- C18H13BrN2O (space group P-1, triclinic): r2SCAN+rVV10 electron effective mass along an axis tilted 8 degrees from [110] 3.9 m_0, effective electron mass at 4° to the c direction 8.0 m_0, electron effective mass along an axis tilted 11 degrees from [1−10] 9.7 m_0
- BaIrSi2 (space group C222_1, orthorhombic): r2SCAN DOS at EF 0.38 per eV per atom
- ZrCo2B2 (space group I4/mmm, tetragonal): r2SCAN elastic constant C11 447 GPa, elastic constant C12 168 GPa, elastic constant C13 156 GPa, elastic constant C33 356 GPa, elastic constant C44 199 GPa, elastic constant C66 232 GPa
- Na2VBr4 (space group Cmmm, orthorhombic): r2SCAN+U+rVV10 electron occupation of the 3d subshell per vanadium atom 3.6, occupied V 3d band center relative to the valence band maximum -0.83 eV, electron occupation of the 4p subshell per bromine atom 5.6, occupied Br 4p band center relative to the valence band maximum -2.92 eV